Calculated properties

Task: estimate the r2SCAN meta-GGA result for an O vacancy in amorphous In-Ga oxide (In:Ga = 2:1) (180-atom sample no. 5, Fermi level at the conduction band minimum, against ½O2) (remark: a learned potential made the glass; not checked against measurements; corrected for the glass's own relaxation).
Answer: minimum formation energy among the sites for charge +2 0.98 eV